Within DFT (LDA), MgZnF₄ in Cmmm (uniaxially strained by +0.8% along [010]) is found to have a calculated electronic band gap of 4.84 eV.